Simulation summary

At the harmonic transition-state theory on RPBE//rev-vdW-DF2 level, *CH3C(C)CHC(C)CH3 → *CH3C(C)CHC(C)CH2 + *H over Ru(0001) shows a log10 of the forward rate constant in s⁻¹ at 200 °C of 1.3, a log10 of the forward rate constant in s⁻¹ at 300 °C of 3.3, a log10 of the forward rate constant in s⁻¹ at 400 °C of 4.8 and a log₁₀(k_−1/s⁻¹), reverse step, per site with θ = 1 for each reacting adsorbate, T = 300 °C of 5.6.